Compound; Symmetry; Case; Functional; Remark; Result
Cu2SiS3; Imm2; (010) surface, 10.8 Å film; MS0; -; conduction band minimum below the vacuum level 3.95 eV
rubidium sodium manganese fluoride Rb2NaMnF6; -; film, in (100) orientation,, around 12 Å in thickness; PBEsol; -; magnetic moment 0.40 Bohr magnetons per atom
Ba7GaBi2O2; I4/mmm; (100) surface, 7.9 Å film; AM05; -; electronic DOS in a window of about ±0.2 eV centered on the Fermi energy 0.558 states/eV per atom
calcium yttrium hafnium arsenide CaY2HfAs4; #10; bismuth at the calcium position, 1 out of 4; r2SCAN+SOC; doubtful: it includes the strain energy of another functional's geometry; ΔE_sub 3.63 eV
scandium hafnium manganese telluride Sc3Hf3MnTe2; #189; -; r2SCAN+rVV10; doubtful; enthalpy of formation -0.62 eV atom⁻¹
CaMgBi intermetallic; #139; -; PBEsol; -; "C33 84.51 GPa; C44 19.14 GPa; Poisson's ratio (Voigt–Reuss–Hill average) 0.241; polycrystalline longitudinal elastic wave velocity v_l 3.696 km/s; transverse wave speed c_T in a polycrystalline solid 2.160 km/s; Debye temperature Θ_D from the average sound velocity 236.1 K"
TiNbCo4Al2; P4/mmm; -; OFR2; -; "electronic DOS in a window of about ±0.4 eV centered on the Fermi energy 0.384 states/eV per atom; spin polarisation in the vicinity of the Fermi level 88.85 %; highest spin moment of any atom 0.860 Bohr magnetons"
cesium chromium telluride Cs4CrTe4; #121; -; BEEF-vdW; doubtful; CBM effective mass 1.68 mₑ